With DFT-r2SCAN, we obtain for rhombohedral HgGa₄Sb₄Te [R3m, no. 160] (uniaxial strain ∥ [112̄0]: +2%) a volume of 30.3 Å³/atom.

With HISS, we obtain for orthorhombic IrAl₅ [Pmmm, no. 47] (+1.6% equibiaxial strain in (010)) a lowest optical phonon at the zone centre (negative if imaginary) of 112.6 cm⁻¹.

With B1WC, we obtain for TiRhAs [F-43m] (-1% uniaxial strain along [111]) a computed band gap of 1.71 eV.

Calculations on tetragonal MnCo₄ [I4/m, no. 87] with MACE-MPA-0 (machine-learned potential) yield an elastic constant C44 of 129.0 GPa, a highest zone-centre vibration of the computed cell of 201.0 cm⁻¹, a Poisson's ratio (Hill average) of 0.256, a longitudinal speed of sound in a polycrystal of 5.407 km/s, a transverse speed of sound in a polycrystal of 3.099 km/s and an elastic Debye temperature of 458.2 K.

With TASK, we obtain for rhombohedral Pb₂BiNbO₆ [R3, no. 146] a computed band gap of 3.09 eV.

With DFT-HSE06, we obtain for orthorhombic Pt₂CuGa [Pmmm, no. 47] a density of states within about 0.2 eV of the Fermi level of 0.189 states/eV per atom, a mean Fermi velocity of 11.31 10⁵ m/s, a shear modulus (Hill average) of 65.53 GPa, a Young's modulus (Hill average) of 177.6 GPa, a Poisson's ratio (Hill average) of 0.355 and a longitudinal speed of sound in a polycrystal of 4.330 km/s.

Calculations on trigonal RbPbIrH₆ [P3m1, no. 156] with DD-r2SCANH yield a computed band gap of 3.52 eV.

With PET-MAD-S 1.6 (machine-learned potential), we obtain for orthorhombic Ga₂InAsSb₂ [Imm2, no. 44] (uniaxial strain ∥ [001]: +3%) (remark: without LO-TO splitting) a highest zone-center phonon frequency of 229 cm-1.

With DFT-PBEsol, we obtain for tetragonal RbSrSb [P4/nmm, no. 129] (remark: without LO-TO splitting) a highest zone-center phonon frequency of 138 cm-1.

Calculations on monoclinic Mg₅HgO₆ [P2/m, no. 10] with DFT-PBEsol yield a static dielectric constant of 16.2.

With DFT-PBEsol, we obtain for tetragonal WPdNi₂Ge₂ [P4mm, no. 99] a formation energy of -0.18 eV/atom.

With DFT-r2SCAN, we obtain for Pt3AuAl8 [Pm-3m] a lattice constant a of 5.933 Å, a density of 7.936 g/cm³ and a mean distance to the nearest neighbour of 2.559 Å.